DFT results

At the non-SCC DFTB (tight binding) level, CH in P-3m1 (+3% shear strain between [11-20] and [1-100]) shows a calculated band gap Eg of 10.54 eV. According to DFT-LDA, HfO8Zr3 in C222, No. 21 (biaxially strained by -1.5% in the (100) plane) has an electron effective mass m* of 0.58 mₑ. At the DFT (PBEsol) level, Co3InPbS2 in R-3m, No. 166 shows a volume per atom of 15.6 A^3/atom. According to DFT (PBE), hcp yttrium (biaxially strained by +1.2% in the (0001) plane) has a near-Fermi-level density of states (DOS, window half-width ≈ 0.2 eV) of 1.960 states/eV per atom, a mean carrier speed at the Fermi energy of 2.647 10⁵ m/s, an energy difference ΔE with respect to the unstrained lattice of 2.116 meV/atom and a mean biaxial stress (tension positive) of 1.025 GPa. According to WC, GaN4Sc2Y in R-3m, No. 166 has an electron effective mass m* of 0.31 mₑ. At the SCAN level, CaCuOSe in Pmmm, No. 47 (in the CaCuOS lattice) shows a calculated band gap Eg of 0.00 eV. At the MACE-MPA-0 (machine-learned potential) level, TiMoNi2Si4 in P2/m shows a shear modulus (VRH average) of 58.38 GPa and a Hill-averaged Young's modulus of 158.0 GPa. According to DFT (PBEsol), AgIn2NiPd in P3m1, No. 156 has a near-Fermi-level density of states (DOS, window half-width ≈ 0.2 eV) of 0.517 states/eV per atom.